bare (111) face of copper, tetrakis(dimethylamido)zirconium adsorbed on a full inhibitor layer of acetic acid (bound by AcOH → C2H3O2* + ½ H2; 6.7 per nm²), less one molecule per cell,, simulation cell cross-section 1.48 nm² | r2SCAN+rVV10 | shortest distance from the molecule's H to the surface's Cu: 2.80 Å | z-position of the precursor Zr relative to the top heavy atom of the undisturbed layer: 2.4 Å | Q_Bader(adsorbate): 0.02 e